Computed values

the gas-phase ion-pair formation e⁻ + SiMe3(NHSiMe3) → SiMe3⁺ + NHSiMe3⁻ + e⁻
functional: r2SCAN-D4//ωB97X-D3(BJ)
remark: not checked against measurements
minimum energy thermochemically required for the reaction at 0 K: 9.27 eV

gaseous Mg(NH2)2, name: diamidomagnesium
functional: ωB97M-V//ωB97X-D3(BJ)
N 2p character of the vertically ionized orbital: 98 %
root-mean-square (RMS) radius of the orbital from which the electron is removed in vertical ionization: 2.2 angstrom

polar Pca2₁ phase of HfO$_{2}$ with 50 cat.% Zr, zero external stress, one Hf$_{16}$Zr$_{16}$O$_{64}$ SQS supercell, one domain, index 1 for the long axis and 3 for the polar axis, pointing along P relative to fluorite
functional: HSE
remark: not checked against measurements
piezo coefficient d33: -1.7 pm/V
piezo coefficient d31: -4.0 pm/V
piezo coefficient d32: -1.9 pm/V
piezo coefficient d15: -3.5 pm/V
piezo coefficient d24: 6.2 pm/V
clamped-film piezoelectric coefficient d33,f along c: -3.32 pm/V

Ti$_{5}$Si$_{3}$ (pentatitanium trisilicide) (P6$_{3}$/mcm), (10$\bar{1}$0) surface plane, outer planes as cut: Ti2Si2/Ti2/Ti2/Si2 at depths of 0.0/1.6/2.2/2.5 Å
functional: r2SCAN+rVV10//rev-vdW-DF2
remark: not checked against measurements
γ$_{surf}$ (at mid-range chemical potentials): 2.53 J m-2